Calculated properties

Compound	Symmetry	Case	measured	Theory	Result
Fe14CoPb	Cmmm	-	-	DFT-PBEsol	mass per unit volume 9.273 g/cc; mean nearest-neighbour (NN) spacing 2.425 angstrom; lattice parameter a 5.764 angstrom; unit-cell parameter b 8.106 angstrom; unit-cell parameter c 8.033 angstrom; average Pb-site bond length (14 nearest neighbors) 2.684 angstrom
monoclinic MgPbSSe	P2/m	-	-	DFT-r2SCAN	mass per unit volume 5.878 g/cc; mean nearest-neighbour (NN) spacing 2.871 angstrom; lattice parameter a 7.079 angstrom; unit-cell parameter b 4.092 angstrom; unit-cell parameter c 7.082 angstrom; conventional-cell β 109.4 degrees
tetragonal Bi$_2$AuCuBa$_4$	P4/mmm	-	-	DFT-HSE06	mass per unit volume 6.977 g/cc; mean nearest-neighbour (NN) spacing 3.619 angstrom; lattice parameter a 5.909 angstrom; unit-cell parameter c 8.369 angstrom; average Bi-site bond length (8 nearest neighbors) 3.620 angstrom
Ga5N3PAs	Imm2	-	-	DFT-r2SCAN	mass per unit volume 5.540 g/cc; mean nearest-neighbour (NN) spacing 2.105 angstrom; lattice parameter a 3.517 angstrom; unit-cell parameter b 3.518 angstrom; unit-cell parameter c 24.06 angstrom; mean first-shell distance ⟨R⟩ for the Ga site 2.117 angstrom
cubic CrS$_2$	Pa$\bar{3}$	-	-	rev-vdW-DF2	mass per unit volume 4.188 g/cc; mean nearest-neighbour (NN) spacing 2.355 angstrom; lattice parameter a 5.689 angstrom; shortest Cr–X distance (X any atom) 2.355 angstrom
orthorhombic Cd$_4$PbS$_5$	Imm2	-	-	DFT-HSE06	mass per unit volume 4.969 g/cc; mean nearest-neighbour (NN) spacing 2.576 angstrom; lattice parameter a 4.204 angstrom; unit-cell parameter b 21.73 angstrom; unit-cell parameter c 5.978 angstrom; average S-site bond length (4 nearest neighbors) 2.614 angstrom
orthorhombic HgZn$_3$Pt$_4$Zr$_8$	Immm	-	-	DFT-PBEsol	mass per unit volume 10.93 g/cc; mean nearest-neighbour (NN) spacing 2.870 angstrom; lattice parameter a 6.108 angstrom; unit-cell parameter b 7.955 angstrom; unit-cell parameter c 11.92 angstrom; average Pt-site bond length (12 nearest neighbors) 2.951 angstrom
monoclinic SiSe$_2$	C2	-	SiSe2 (Ibam): density 3.65 g/cm³	DFT-PBEsol	mass per unit volume 3.224 g/cc; mean nearest-neighbour (NN) spacing 2.283 angstrom; lattice parameter a 8.852 angstrom; unit-cell parameter b 15.80 angstrom; unit-cell parameter c 6.028 angstrom; conventional-cell β 114.6 degrees
cubic Bi$_2$Ba	Fd$\bar{3}$m	-	-	DFT-r2SCAN	mass per unit volume 8.380 g/cc; mean nearest-neighbour (NN) spacing 3.583 angstrom; lattice parameter a 9.584 angstrom; shortest Bi–X distance (X any atom) 3.388 angstrom
NaGaCl3Br	Cm	Cm order with 44% unlike pairs	-	DFT-PBEsol	mass per unit volume 2.606 g/cc; mean nearest-neighbour (NN) spacing 2.336 angstrom; lattice parameter a 9.812 angstrom; unit-cell parameter b 10.04 angstrom; unit-cell parameter c 7.216 angstrom; conventional-cell β 90.71 degrees
rhombohedral AlTiN$_2$	R$\bar{3}$m	-	-	DFT-r2SCAN	mass per unit volume 4.782 g/cc; mean nearest-neighbour (NN) spacing 2.050 angstrom; lattice parameter a 2.907 angstrom; unit-cell parameter c 14.64 angstrom; average Al-site bond length (6 nearest neighbors) 2.023 angstrom
tetragonal CuPd$_2$Ta	P4/mmm	-	-	DFT-r2SCAN	mass per unit volume 12.88 g/cc; mean nearest-neighbour (NN) spacing 2.675 angstrom; lattice parameter a 2.847 angstrom; unit-cell parameter c 7.272 angstrom; average Pd-site bond length (12 nearest neighbors) 2.758 angstrom
orthorhombic Sn$_2$ZnIn$_2$Mg	Ibam	-	-	DFT-r2SCAN	mass per unit volume 6.265 g/cc; mean nearest-neighbour (NN) spacing 2.921 angstrom; lattice parameter a 6.175 angstrom; unit-cell parameter b 14.53 angstrom; unit-cell parameter c 6.578 angstrom; average Zn-site bond length (12 nearest neighbors) 3.128 angstrom
tetragonal PdCoSi	P4/nmm	-	-	DFT-r2SCAN	mass per unit volume 7.929 g/cc; mean nearest-neighbour (NN) spacing 2.328 angstrom; lattice parameter a 3.863 angstrom; unit-cell parameter c 5.429 angstrom; average Co-site bond length (4 nearest neighbors) 2.253 angstrom
monoclinic Pd$_2$RhIr$_5$Zr$_8$	Cm	-	-	DFT-PBEsol	mass per unit volume 11.55 g/cc; mean nearest-neighbour (NN) spacing 2.674 angstrom; lattice parameter a 10.76 angstrom; unit-cell parameter b 8.806 angstrom; unit-cell parameter c 8.122 angstrom; conventional-cell β 131.4 degrees
orthorhombic La$_2$AsSe	Fmmm	-	-	DFT-r2SCAN	mass per unit volume 6.150 g/cc; mean nearest-neighbour (NN) spacing 3.050 angstrom; lattice parameter a 8.699 angstrom; unit-cell parameter b 12.31 angstrom; unit-cell parameter c 17.42 angstrom
Hf3SSe5	P31m	-	-	r2SCAN+D3(BJ)	mass per unit volume 7.194 g/cc; mean nearest-neighbour (NN) spacing 2.604 angstrom; lattice parameter a 6.448 angstrom; unit-cell parameter c 6.170 angstrom; average Hf-site bond length (6 nearest neighbors) 2.641 angstrom
AlInTeS5	P1	-	-	DFT-PBEsol	mass per unit volume 3.537 g/cc; mean nearest-neighbour (NN) spacing 2.329 angstrom; lattice parameter a 6.378 angstrom; unit-cell parameter b 6.442 angstrom; unit-cell parameter c 6.474 angstrom; average Al-site bond length (4 nearest neighbors) 2.310 angstrom
rhombohedral RhCoH$_6$	R$\bar{3}$	-	-	DFT-r2SCAN	mass per unit volume 5.590 g/cc; mean nearest-neighbour (NN) spacing 1.587 angstrom; lattice parameter a 4.061 angstrom; unit-cell parameter c 10.48 angstrom; average H-site bond length (2 nearest neighbors) 1.625 angstrom
trigonal NiPt$_2$Cu$_3$	P3m1	-	-	DFT-r2SCAN	mass per unit volume 13.64 g/cc; mean nearest-neighbour (NN) spacing 2.579 angstrom; lattice parameter a 2.663 angstrom; unit-cell parameter c 12.67 angstrom; average Cu-site bond length (12 nearest neighbors) 2.629 angstrom
MgZn4STe4	I-4m2	-	-	DFT-PBEsol	mass per unit volume 5.093 g/cc; mean nearest-neighbour (NN) spacing 2.570 angstrom; lattice parameter a 4.240 angstrom; unit-cell parameter c 30.05 angstrom; average Zn-site bond length (4 nearest neighbors) 2.566 angstrom
orthorhombic Na$_3$AsS$_4$	Pmn2$_1$	-	-	DFT-r2SCAN	mass per unit volume 2.101 g/cc; mean nearest-neighbour (NN) spacing 2.368 angstrom; lattice parameter a 8.596 angstrom; unit-cell parameter b 7.377 angstrom; unit-cell parameter c 6.784 angstrom; average Na-site bond length (4 nearest neighbors) 2.768 angstrom
NbCu6Al5	Cmmm	-	-	DFT-r2SCAN	mass per unit volume 6.296 g/cc; mean nearest-neighbour (NN) spacing 2.532 angstrom; average Nb-site bond length (14 nearest neighbors) 2.806 angstrom
monoclinic HfCu$_2$Cs$_2$Se$_4$	C2	-	-	DFT-HSE06	mass per unit volume 5.348 g/cc; mean nearest-neighbour (NN) spacing 2.678 angstrom; lattice parameter a 12.16 angstrom; unit-cell parameter b 12.36 angstrom; unit-cell parameter c 7.972 angstrom; conventional-cell β 113.2 degrees